First-principles data

N2H4(ad) on a Mo(321) slab preloaded with 1.8 acac ligands per nm² (1.67 nm² cell, acac: acetylacetonate) was studied in rev-vdW-DF2 (remark: this method missed its lab check on clean surfaces; the layer has a lower arrangement that the search missed), where its E_ads (negative if bound) equals -1.76 eV.